Computed values

Compound & Space group & System & Theory & Result & experiment \\
\hline
hcp hafnium metal(0001) surface & - & 10.0 Å film & rSCAN & work function 4.57 eV & Hf (P63/mmc): work function 3.9 eV (commercially pure, 0.2-3% Zr) \\
HgGeSe(110) surface & Pmn2$_1$ & 6.6 Å film & HSE12 & calculated E$_g$ (direct) 1.516 eV & - \\
Pt$_2$Pd$_9$Ag & P4/mmm & neutral vacant platinum site, 24-atom cell, from the pure elements & r²SCAN+rVV10 & defect formation enthalpy ΔH$_f$ 1.43 eV & - \\
Sc5BiTe4 & Immm & (010) surface, 11.7 Å film & HSE06 & calculated band gap 0.00 eV & - \\